Computed values

formula & system & functional & remark & result \\
\hline
gaseous Cu(dmap)⁺ & doublet, cation of: (1-dimethylamino-2-propoxo)copper & ωB97X-D3(BJ) & - & Cu-O distance 1.790 Å; Cu-N distance 1.970 Å; N-Cu-O angle 92 degrees \\
diffusion of the Si vacancy along the coincidence interface of Pnma NiSi(010) with Ta-terminated WC-type TaN(0001) & periodic interface cell with 5:19 surface cells, 7.4° between the lattices, TaN strain 3.5% × -3% & RPBE & the same calculation in r2SCAN missed its lab check; an idealized interface & segregation energy from the same defect in bulk NiSi (negative if bound) -0.76 eV \\
transition state of oxygen in-diffusion at the (110) surface of tantalum & 1.6 O/nm², most stable subsurface site at depth ≤ 2.15 Å ↔ most stable site at depth 2.15–4.3 Å & rev-vdW-DF2 & - & height of O above the clean surface's top atoms -1.53 Å; distance from O to the nearest Ta 1.97 Å; Bader charge of O -1.29 e \\
gaseous In(vinyl)2⁻ & singlet, anion of: divinylindium & ωB97X-D3(BJ) & - & In-C distance (center to ligand) 2.282 Å; C-In-C angle 94 degrees \\
clean (110) face of GeO2 in the rutile structure & surface O atom (bonded to 3 Ge; 1.2 Å below the surface's top heavy atom; one of 12 alike) & PBEsol ΔSCF on r2SCAN+rVV10 geometries & its lab check passed, but had no case like this & core-level O 1s binding energy (from the vacuum level, calibrated to one measured line) 538.43 eV; core-level O 1s binding-energy shift (relative to the substrate's own line) 0.50 eV \\
GaSb-I & Si(i) defect & hybrid DFT (HSE06) & an unsure finite-size correction; a lower state may be missing; a charge may not be stable; this method missed its lab check on levels & zero phonon line (hole capture at charge +1) 0.59 eV; relaxation energy (hole capture at charge +1) 0.26 eV; mean phonon energy (hole capture at charge +1) 19 meV; lower bound on the Huang Rhys factor (hole capture at charge +1) 14.0; classical barrier to nonradiative capture (hole capture at charge +1) 0.10 eV; emission peak if radiative (hole capture at charge +1) 0.33 eV \\
α-PbO2-type TiO2 with 1 Te for Ti in 8 formula units & stress-free, space group P1 & HSE06 on r2SCAN+rVV10 geometries & not checked against measurements; the α-PbO2-type cell's phonons weren't tested & calculated band gap 2.5 eV \\
polar o-Hf0.5Zr0.5O2 with 6.25% of the cations replaced by Si & biaxially strained (-2%) (001) film, single Hf15Zr15Si2O64 SQS, coherent polarization reversal through the tetragonal structure & DFT (PBEsol) & not checked against measurements & switching barrier 49.2 meV per formula unit; energy of the reversed state relative to the start, with the dopants left in place 11.9 meV per formula unit; spontaneous polarization (half the charge switched along c) 51.1 μC/cm² \\
gaseous GeH(NH2)2⁻ & singlet, anion of: diamidohydridogermanium & ωB97X-D3(BJ) & - & Ge-H distance (center to ligand) 1.614 Å; Ge-N distance (center to ligand) 1.959 Å; H-Ge-N angle 93 degrees; N-Ge-N angle 103 degrees \\
bare Cu(111) versus amorphous Si3N4 with 4.3 NH2 and 4.3 NH per nm² & initial uptake of tetrakis(tert-butoxo)hafnium after the inhibitor 3-hexyne (100 Pa; a layer with a one-molecule gap in each cell wherever it stays), precursor at 10 Pa & transition-state theory on rev-vdW-DF2//r2SCAN+rVV10 (no better than guessing on published processes) & this method missed its lab check on sticking probabilities; first steps on ideal surfaces, not a film's selectivity; one patch of a glass that a learned potential made; the limits are for a further step that takes 1 s or no time; the slab has a lower form; this approach missed its lab check on selectivity; uptake on Cu(111) is rough & lower limit of log10 of the uptake rate on Cu(111) over that on Si3N4 (350 °C) -4.1; upper limit of log10 of the uptake rate on Cu(111) over that on Si3N4 (350 °C) 0.2 \\
gas-phase dissociative ionization e⁻ + SnMe3(OPh) → SnMe3 + OPh⁺ + 2 e⁻ & - & ωB97M-V//ωB97X-D3(BJ) & not checked against measurements & thermochemical threshold energy at 0 K 11.51 eV \\
R-stacked bilayer MoSe2 sliding from the AbA BcB to the AbA CaC configuration & 2 GPa pressure applied perpendicular to the layers, first letter is the lowest site, anion sites in capitals & r2SCAN+rVV10 & not checked against measurements & lattice constant (fixed at the lone layer's) 3.302 Å; change in the electrostatic potential step (vacuum above minus below) 148.0 mV; switchable 2D polarization (half the magnitude of the change in the vertical dipole per area) 0.655 pC/m; sliding barrier 27.24 meV per unit cell; sliding barrier per area 2.884 meV/Å²; peak interlayer shear stress 758 MPa \\
dissociation of adsorbed N2H4 into 2 adsorbed NH2 on Mo(110) with 1.7 preadsorbed (CH3)3CN per nm² & A = 1.75 nm² & rev-vdW-DF2 & - & N-N distance in the transition state (breaking bond) 1.77 Å; magnitude of the transition state's imaginary frequency (rigid slab) 555 cm-1; net Bader charge on the adsorbate in the transition state -0.22 e; zero-point correction to the forward barrier -0.10 eV \\
Si–H bond-breaking reaction of the model silicon cluster SiH(SiH3)2-H with OH⁻ in water & extra explicit waters: 3, etchant: 1 M, mechanism: associative & LC-ωPBE-D3(BJ)/SMD//B3LYP-D4 & this method missed its lab check; the change with temperature is unreliable & log10 of the Eyring rate per bond in s⁻¹ (80 °C, 1 mol/L of etchant) 0.5 \\
interstitial hydrogen in amorphous indium gallium oxide (In:Ga = 1:2) & - & HISS & a learned potential made the glass; not checked against measurements & standard deviation over sites of the transition level (+1/-1, counting only the hydride at -1) 0.22 eV \\
HfO2 (amorphous) & reaction Hf-O + HCl → Hf-Cl + H-O of one molecule with one Hf-O bond, a single typical 2.1 Å bond between the attacked Hf (bound to 7 O) and the leaving O (bound to 3 Hf, angles to the bond 110° and 118°) & r2SCAN+rVV10 & this method missed its lab check on reaction energies; a learned potential made the glass; other bonds change too; the search is unsure in glasses with a metal; the molecule falls apart with no barrier; the attacked bond doesn't fully break & reaction energy (from the free gas and the empty glass, negative if favourable) 1.49 eV \\